{"formula": "antiperovskite La3AlC", "xc": "PET-OMat-S (machine-learned potential)", "incompressibility [GPa]": 53}